{"compound": "a-InGaZnO4 (low density, 5.53 g/cc)", "system": "Ga atom (bonded to 4 O at 1.84 to 1.88 Å), pristine, quenched model 3", "method": "r²SCAN", "remark": "such values missed their lab check; a learned potential made the glass", "C_Q (e²qQ/h) of ⁷¹Ga [MHz]": 12.0, "EFG tensor asymmetry": 0.75}